Relaxed structures from a DFT study of CoCp2 adsorbed on amorphous Al2O3 with 7.2 F per nm²

They can include metastable forms and reference structures, such as a clean host or a free molecule. Learned potentials proposed many of the starting structures, and made any amorphous part.

A slab (Al36C10CoF8H16O53, net moment 1 μB), relaxed in r2SCAN+rVV10 with the first 52 atoms held:
124
Lattice="10.3634 0 0 -0.0736 10.699 0 0 0 32" pbc="T T F"
H 0.559 4.656 5
H 9.607 0.713 5.199
H 5.632 10.403 5.731
O 0.467 5.129 5.829
O 9.748 10.666 5.761
H 9.216 6.821 6.071
O 5.081 10.394 6.52
H 5.85 3.325 6.611
H 1.074 0.032 6.696
O 8.667 6.339 6.703
O 9.895 2.857 6.856
O 7.309 9.059 6.923
O 7.394 1.112 7.008
O 5.21 2.731 7.013
O 2.407 3.369 7.13
Al 9.449 4.684 7.081
Al 1.776 5.05 7.104
O 2.843 6.349 7.106
Al 8.641 10.293 7.097
O 1.708 0.529 7.281
Al 1.059 2.227 7.485
Al 5.694 1.061 7.626
O 7.882 4.029 7.639
O 9.609 8.793 7.656
Al 8.473 2.212 7.85
Al 5.698 9.097 7.78
Al 8.071 7.673 7.858
O 3.776 9.044 8.201
Al 3.864 3.176 8.336
O 0.419 4.942 8.326
O 9.387 0.712 8.424
Al 3.141 7.388 8.432
O 4.031 1.361 8.509
O 6.329 7.542 8.528
Al 2.936 10.63 8.5
O 5.972 10.427 8.972
Al 6.879 4.149 9.114
O 0.801 2.328 9.245
O 5.134 4.168 9.174
Al 10.305 8.272 9.16
O 1.593 7.613 9.329
O 9.011 7.104 9.36
O 7.605 2.534 9.503
O 2.728 4.054 9.619
Al 0.226 0.58 9.739
O 4.096 6.629 9.674
Al 0.954 4.024 9.782
O 1.936 10.629 9.955
O 7.274 5.504 10.122
Al 5.875 6.843 10.183
O 9.971 9.604 10.252
Al 4.009 4.947 10.604
Al 8.878 5.939 10.707
Al 5.89 10.096 10.682
O 10.068 4.598 10.89
Al 8.13 1.847 11.045
Al 1.996 7.237 11.043
O 9.807 1.265 11.232
O 6.341 8.382 11.206
O 7.004 0.573 11.47
O 2.487 5.622 11.533
O 5.214 5.717 11.64
O 0.318 7.44 11.655
Al 2.598 10.434 11.684
O 4.456 10.555 11.659
Al 10.083 9.138 11.903
O 2.776 8.531 11.985
O 8.045 3.24 12.118
O 2.289 1.433 12.328
O 5.204 2.499 12.316
O 8.622 5.913 12.518
O 0.903 10.183 12.594
Al 9.537 4.292 12.721
Al 0.439 1.199 12.757
Al 5.739 0.699 12.933
Al 7.062 8.484 12.946
O 8.844 8.526 12.945
F 0.396 2.996 12.959
Al 3.602 2.327 13.065
Al 6.63 3.176 13.199
Al 2.262 5.215 13.272
Al 9.959 6.953 13.338
Al 5.152 5.966 13.374
O 0.554 5.431 13.477
O 3.18 3.854 13.639
Al 2.763 8.129 13.722
O 6.603 9.997 13.673
O 3.473 6.512 13.849
O 6.493 7.064 13.803
O 6.163 4.65 13.997
F 4.257 1.013 14.059
O 9.507 1.153 14.068
O 6.806 1.687 14.089
F 1.065 7.873 14.154
O 8.72 4.093 14.408
Al 7.643 5.641 14.437
Al 7.896 0.395 14.654
F 3.43 9.249 14.715
F 9.029 6.756 14.857
Al 9.412 2.631 15.145
F 8.146 9.944 15.826
F 0.501 2.951 15.877
F 8.281 1.858 16.17
C 7.234 5.722 16.61
H 7.139 7.987 16.615
C 6.618 7.042 16.713
H 4.485 7.68 16.712
C 5.207 6.878 16.756
C 6.161 4.79 16.926
C 4.925 5.486 16.884
H 8.263 5.543 16.91
H 6.279 3.72 17.022
H 3.946 5.037 16.959
Co 6.082 6.137 18.454
H 7.22 8.308 19.791
H 8.44 5.915 20.004
C 6.734 7.359 19.959
C 7.38 6.1 20.083
C 5.318 7.164 20.127
H 4.567 7.937 20.078
C 6.362 5.118 20.208
H 6.514 4.051 20.272
C 5.089 5.787 20.279
H 4.129 5.303 20.371

A slab (Al36C10CoF8H16O53, net moment 1 μB), relaxed in r2SCAN+rVV10 with the first 52 atoms held:
124
Lattice="10.3634 0 0 -0.0736 10.699 0 0 0 32" pbc="T T F"
H 0.559 4.656 5
H 9.607 0.713 5.199
H 5.632 10.403 5.731
O 0.467 5.129 5.829
O 9.748 10.666 5.761
H 9.216 6.821 6.071
O 5.081 10.394 6.52
H 5.85 3.325 6.611
H 1.074 0.032 6.696
O 8.667 6.339 6.703
O 9.895 2.857 6.856
O 7.309 9.059 6.923
O 7.394 1.112 7.008
O 5.21 2.731 7.013
O 2.407 3.369 7.13
Al 9.449 4.684 7.081
Al 1.776 5.05 7.104
O 2.843 6.349 7.106
Al 8.641 10.293 7.097
O 1.708 0.529 7.281
Al 1.059 2.227 7.485
Al 5.694 1.061 7.626
O 7.882 4.029 7.639
O 9.609 8.793 7.656
Al 8.473 2.212 7.85
Al 5.698 9.097 7.78
Al 8.071 7.673 7.858
O 3.776 9.044 8.201
Al 3.864 3.176 8.336
O 0.419 4.942 8.326
O 9.387 0.712 8.424
Al 3.141 7.388 8.432
O 4.031 1.361 8.509
O 6.329 7.542 8.528
Al 2.936 10.63 8.5
O 5.972 10.427 8.972
Al 6.879 4.149 9.114
O 0.801 2.328 9.245
O 5.134 4.168 9.174
Al 10.305 8.272 9.16
O 1.593 7.613 9.329
O 9.011 7.104 9.36
O 7.605 2.534 9.503
O 2.728 4.054 9.619
Al 0.226 0.58 9.739
O 4.096 6.629 9.674
Al 0.954 4.024 9.782
O 1.936 10.629 9.955
O 7.274 5.504 10.122
Al 5.875 6.843 10.183
O 9.971 9.604 10.252
Al 4.009 4.947 10.604
Al 8.878 5.94 10.707
Al 5.891 10.096 10.683
O 10.069 4.599 10.891
Al 8.132 1.847 11.045
Al 1.995 7.235 11.043
O 9.809 1.268 11.229
O 6.342 8.382 11.207
O 7.005 0.574 11.47
O 2.488 5.62 11.536
O 5.214 5.717 11.639
O 0.318 7.438 11.657
Al 2.6 10.433 11.684
O 4.457 10.556 11.66
Al 10.084 9.136 11.903
O 2.777 8.528 11.984
O 8.049 3.239 12.119
O 2.292 1.434 12.327
O 5.207 2.5 12.321
O 8.619 5.914 12.519
O 0.905 10.183 12.591
Al 9.533 4.294 12.725
Al 0.444 1.201 12.752
Al 5.742 0.699 12.936
O 8.845 8.523 12.947
F 0.396 3 12.963
Al 7.062 8.485 12.95
Al 3.604 2.328 13.068
Al 6.638 3.172 13.204
Al 2.26 5.213 13.274
Al 9.955 6.952 13.343
Al 5.152 5.965 13.371
O 0.552 5.43 13.48
O 3.174 3.85 13.649
Al 2.762 8.128 13.721
O 6.601 9.998 13.671
O 6.484 7.071 13.812
O 3.474 6.509 13.854
O 6.166 4.649 13.989
F 4.259 1.017 14.064
O 9.513 1.154 14.055
O 6.814 1.683 14.091
F 1.065 7.872 14.155
O 8.709 4.093 14.416
Al 7.629 5.648 14.444
Al 7.907 0.383 14.653
F 3.44 9.249 14.705
F 9.026 6.738 14.864
Al 9.407 2.623 15.135
F 8.192 9.907 15.784
F 0.476 2.957 15.9
F 8.296 1.808 16.16
H 5.137 7.118 16.341
H 3.803 4.793 16.64
C 7.008 5.883 16.593
C 5.575 6.157 16.573
C 4.869 4.934 16.736
H 7.73 6.657 16.834
C 5.815 3.926 17.07
C 7.1 4.527 17.113
H 5.601 2.887 17.27
H 8.012 4.017 17.382
Co 5.869 5.45 18.451
H 4.788 7.838 19.418
C 5.221 6.902 19.737
H 7.403 7.373 19.848
H 3.424 5.568 19.927
C 4.491 5.697 20.024
C 6.601 6.663 19.978
C 6.736 5.287 20.298
C 5.422 4.702 20.366
H 7.662 4.767 20.488
H 5.205 3.669 20.583

A slab (Al36C10CoF8H16O53, net moment 1 μB), relaxed in r2SCAN+rVV10 with the first 52 atoms held:
124
Lattice="10.3634 0 0 -0.0736 10.699 0 0 0 32" pbc="T T F"
H 0.559 4.656 5
H 9.607 0.713 5.199
H 5.632 10.403 5.731
O 0.467 5.129 5.829
O 9.748 10.666 5.761
H 9.216 6.821 6.071
O 5.081 10.394 6.52
H 5.85 3.325 6.611
H 1.074 0.032 6.696
O 8.667 6.339 6.703
O 9.895 2.857 6.856
O 7.309 9.059 6.923
O 7.394 1.112 7.008
O 5.21 2.731 7.013
O 2.407 3.369 7.13
Al 9.449 4.684 7.081
Al 1.776 5.05 7.104
O 2.843 6.349 7.106
Al 8.641 10.293 7.097
O 1.708 0.529 7.281
Al 1.059 2.227 7.485
Al 5.694 1.061 7.626
O 7.882 4.029 7.639
O 9.609 8.793 7.656
Al 8.473 2.212 7.85
Al 5.698 9.097 7.78
Al 8.071 7.673 7.858
O 3.776 9.044 8.201
Al 3.864 3.176 8.336
O 0.419 4.942 8.326
O 9.387 0.712 8.424
Al 3.141 7.388 8.432
O 4.031 1.361 8.509
O 6.329 7.542 8.528
Al 2.936 10.63 8.5
O 5.972 10.427 8.972
Al 6.879 4.149 9.114
O 0.801 2.328 9.245
O 5.134 4.168 9.174
Al 10.305 8.272 9.16
O 1.593 7.613 9.329
O 9.011 7.104 9.36
O 7.605 2.534 9.503
O 2.728 4.054 9.619
Al 0.226 0.58 9.739
O 4.096 6.629 9.674
Al 0.954 4.024 9.782
O 1.936 10.629 9.955
O 7.274 5.504 10.122
Al 5.875 6.843 10.183
O 9.971 9.604 10.252
Al 4.009 4.947 10.604
Al 8.878 5.939 10.707
Al 5.89 10.096 10.682
O 10.068 4.598 10.89
Al 8.13 1.846 11.045
Al 1.996 7.237 11.043
O 9.807 1.265 11.232
O 6.341 8.382 11.207
O 7.004 0.573 11.47
O 2.487 5.622 11.534
O 5.214 5.717 11.64
O 0.318 7.439 11.655
Al 2.598 10.433 11.684
O 4.456 10.555 11.659
Al 10.083 9.138 11.903
O 2.776 8.531 11.985
O 8.045 3.24 12.117
O 2.289 1.432 12.328
O 5.203 2.499 12.315
O 8.622 5.913 12.518
O 0.903 10.182 12.594
Al 9.537 4.292 12.721
Al 0.439 1.199 12.757
Al 5.739 0.699 12.933
Al 7.062 8.484 12.947
O 8.844 8.526 12.945
F 0.396 2.996 12.959
Al 3.602 2.327 13.065
Al 6.63 3.175 13.198
Al 2.263 5.215 13.273
Al 9.959 6.953 13.339
Al 5.153 5.966 13.374
O 0.554 5.431 13.477
O 3.179 3.853 13.639
Al 2.763 8.129 13.722
O 6.603 9.997 13.673
O 3.473 6.512 13.849
O 6.493 7.064 13.805
O 6.164 4.65 13.994
F 4.257 1.013 14.059
O 9.507 1.153 14.067
O 6.806 1.687 14.089
F 1.065 7.873 14.154
O 8.721 4.093 14.408
Al 7.644 5.64 14.435
Al 7.896 0.395 14.654
F 3.43 9.249 14.716
F 9.029 6.756 14.857
Al 9.413 2.631 15.144
F 8.144 9.944 15.827
F 0.501 2.95 15.877
F 8.281 1.858 16.169
C 7.236 5.711 16.609
H 7.114 7.973 16.634
C 6.604 7.022 16.723
H 4.464 7.634 16.729
C 5.195 6.84 16.765
C 6.174 4.762 16.915
C 4.93 5.444 16.88
H 8.266 5.541 16.907
H 6.304 3.693 17.001
H 3.956 4.983 16.951
Co 6.079 6.091 18.456
H 7.021 8.331 19.83
H 8.461 6.061 19.985
C 6.626 7.339 19.981
C 7.389 6.142 20.076
H 4.417 7.711 20.135
H 6.721 4.019 20.229
C 6.47 5.068 20.188
C 5.238 7.011 20.16
C 5.14 5.614 20.274
H 4.231 5.041 20.36

A slab (Al36C10CoF8H16O53, net moment 1 μB), relaxed in r2SCAN+rVV10 with the first 52 atoms held:
124
Lattice="10.3634 0 0 -0.0736 10.699 0 0 0 32" pbc="T T F"
H 0.559 4.656 5
H 9.607 0.713 5.199
H 5.632 10.403 5.731
O 0.467 5.129 5.829
O 9.748 10.666 5.761
H 9.216 6.821 6.071
O 5.081 10.394 6.52
H 5.85 3.325 6.611
H 1.074 0.032 6.696
O 8.667 6.339 6.703
O 9.895 2.857 6.856
O 7.309 9.059 6.923
O 7.394 1.112 7.008
O 5.21 2.731 7.013
O 2.407 3.369 7.13
Al 9.449 4.684 7.081
Al 1.776 5.05 7.104
O 2.843 6.349 7.106
Al 8.641 10.293 7.097
O 1.708 0.529 7.281
Al 1.059 2.227 7.485
Al 5.694 1.061 7.626
O 7.882 4.029 7.639
O 9.609 8.793 7.656
Al 8.473 2.212 7.85
Al 5.698 9.097 7.78
Al 8.071 7.673 7.858
O 3.776 9.044 8.201
Al 3.864 3.176 8.336
O 0.419 4.942 8.326
O 9.387 0.712 8.424
Al 3.141 7.388 8.432
O 4.031 1.361 8.509
O 6.329 7.542 8.528
Al 2.936 10.63 8.5
O 5.972 10.427 8.972
Al 6.879 4.149 9.114
O 0.801 2.328 9.245
O 5.134 4.168 9.174
Al 10.305 8.272 9.16
O 1.593 7.613 9.329
O 9.011 7.104 9.36
O 7.605 2.534 9.503
O 2.728 4.054 9.619
Al 0.226 0.58 9.739
O 4.096 6.629 9.674
Al 0.954 4.024 9.782
O 1.936 10.629 9.955
O 7.274 5.504 10.122
Al 5.875 6.843 10.183
O 9.971 9.604 10.252
Al 4.009 4.947 10.604
Al 8.885 5.94 10.688
Al 5.889 10.092 10.682
O 10.063 4.599 10.884
Al 8.13 1.834 11.04
Al 1.976 7.239 11.043
O 9.811 1.272 11.225
O 6.34 8.378 11.208
O 7.019 0.55 11.473
O 2.453 5.621 11.508
O 5.21 5.701 11.656
O 0.287 7.425 11.653
Al 2.596 10.419 11.69
O 4.459 10.548 11.665
Al 10.063 9.132 11.903
O 2.741 8.537 11.978
O 8.054 3.238 12.104
O 2.301 1.42 12.331
O 5.234 2.482 12.288
O 8.614 5.894 12.505
O 0.883 10.18 12.589
Al 0.449 1.197 12.749
Al 9.574 4.26 12.693
Al 5.744 0.686 12.943
F 0.449 3.004 12.923
O 8.827 8.496 12.949
Al 3.624 2.336 13.024
Al 7.038 8.488 12.958
Al 6.641 3.15 13.193
Al 2.256 5.24 13.261
Al 5.096 5.928 13.408
Al 9.961 6.965 13.369
O 3.254 3.905 13.526
O 0.539 5.433 13.474
Al 2.729 8.155 13.732
O 6.588 9.991 13.693
O 3.444 6.552 13.78
O 6.477 7.035 13.777
O 9.519 1.184 14.039
O 6.187 4.634 14.007
F 4.275 1.067 14.066
O 6.826 1.673 14.078
Al 7.677 5.638 14.109
F 1.017 7.89 14.155
O 8.712 4.09 14.371
F 3.36 9.39 14.6
Al 7.924 0.391 14.664
F 8.924 6.679 14.863
Al 9.393 2.634 15.137
F 8.291 9.877 15.717
F 0.481 2.982 15.857
F 8.286 1.787 16.136
H 4.012 3.912 16.391
H 1.546 4.962 16.477
C 3.788 4.96 16.521
C 2.464 5.528 16.552
C 4.734 6.013 16.634
H 5.805 5.903 16.721
C 2.597 6.92 16.757
C 3.999 7.21 16.883
H 1.793 7.63 16.885
H 4.422 8.187 17.062
Co 3.471 5.864 18.343
H 3.938 3.399 19.613
H 1.458 4.436 19.746
C 3.704 4.434 19.81
C 2.374 4.987 19.892
H 5.711 5.374 20.067
C 4.637 5.466 20.065
C 2.492 6.364 20.145
C 3.895 6.676 20.18
H 1.685 7.075 20.222
H 4.313 7.66 20.326

A slab (Al36C10CoF8H16O53, net moment 1 μB), relaxed in r2SCAN+rVV10 with the first 52 atoms held:
124
Lattice="10.3634 0 0 -0.0736 10.699 0 0 0 32" pbc="T T F"
H 0.559 4.656 5
H 9.607 0.713 5.199
H 5.632 10.403 5.731
O 0.467 5.129 5.829
O 9.748 10.666 5.761
H 9.216 6.821 6.071
O 5.081 10.394 6.52
H 5.85 3.325 6.611
H 1.074 0.032 6.696
O 8.667 6.339 6.703
O 9.895 2.857 6.856
O 7.309 9.059 6.923
O 7.394 1.112 7.008
O 5.21 2.731 7.013
O 2.407 3.369 7.13
Al 9.449 4.684 7.081
Al 1.776 5.05 7.104
O 2.843 6.349 7.106
Al 8.641 10.293 7.097
O 1.708 0.529 7.281
Al 1.059 2.227 7.485
Al 5.694 1.061 7.626
O 7.882 4.029 7.639
O 9.609 8.793 7.656
Al 8.473 2.212 7.85
Al 5.698 9.097 7.78
Al 8.071 7.673 7.858
O 3.776 9.044 8.201
Al 3.864 3.176 8.336
O 0.419 4.942 8.326
O 9.387 0.712 8.424
Al 3.141 7.388 8.432
O 4.031 1.361 8.509
O 6.329 7.542 8.528
Al 2.936 10.63 8.5
O 5.972 10.427 8.972
Al 6.879 4.149 9.114
O 0.801 2.328 9.245
O 5.134 4.168 9.174
Al 10.305 8.272 9.16
O 1.593 7.613 9.329
O 9.011 7.104 9.36
O 7.605 2.534 9.503
O 2.728 4.054 9.619
Al 0.226 0.58 9.739
O 4.096 6.629 9.674
Al 0.954 4.024 9.782
O 1.936 10.629 9.955
O 7.274 5.504 10.122
Al 5.875 6.843 10.183
O 9.971 9.604 10.252
Al 4.009 4.947 10.604
Al 8.878 5.94 10.707
Al 5.89 10.095 10.682
O 10.068 4.599 10.89
Al 8.13 1.846 11.045
Al 1.996 7.237 11.043
O 9.807 1.265 11.231
O 6.341 8.382 11.207
O 7.005 0.572 11.471
O 2.487 5.622 11.533
O 5.214 5.717 11.64
O 0.318 7.44 11.656
Al 2.598 10.433 11.684
O 4.457 10.554 11.66
Al 10.083 9.138 11.903
O 2.776 8.531 11.985
O 8.046 3.24 12.116
O 2.29 1.433 12.327
O 5.204 2.499 12.312
O 8.622 5.913 12.518
O 0.903 10.183 12.594
Al 9.537 4.292 12.721
Al 0.44 1.2 12.756
Al 5.74 0.698 12.933
Al 7.061 8.484 12.948
O 8.844 8.525 12.946
F 0.397 2.997 12.959
Al 3.603 2.328 13.064
Al 6.63 3.175 13.195
Al 2.262 5.215 13.272
Al 9.959 6.952 13.339
Al 5.152 5.965 13.374
O 0.554 5.43 13.477
O 3.181 3.854 13.637
Al 2.762 8.129 13.722
O 6.603 9.998 13.677
O 3.473 6.513 13.849
O 6.492 7.064 13.805
O 6.163 4.648 13.994
F 4.258 1.015 14.059
O 9.509 1.155 14.066
O 6.806 1.687 14.086
F 1.065 7.873 14.155
O 8.718 4.093 14.408
Al 7.642 5.642 14.437
Al 7.898 0.398 14.655
F 3.428 9.253 14.713
F 9.031 6.752 14.858
Al 9.411 2.631 15.144
F 8.161 9.941 15.82
F 0.494 2.953 15.885
F 8.278 1.849 16.163
C 7.218 5.73 16.606
C 6.716 7.095 16.737
H 4.646 7.915 16.731
H 7.312 7.996 16.661
C 5.297 7.054 16.767
C 6.064 4.887 16.893
H 3.879 5.324 16.92
H 8.223 5.457 16.912
C 4.894 5.689 16.859
H 6.087 3.81 16.966
Co 6.086 6.194 18.452
H 7.669 8.015 19.868
H 8.291 5.397 20.038
C 6.974 7.2 20.001
C 7.303 5.826 20.102
C 5.544 7.333 20.124
H 4.995 8.261 20.076
H 5.978 4.031 20.224
C 6.077 5.105 20.185
H 3.948 5.8 20.326
C 4.996 6.046 20.259
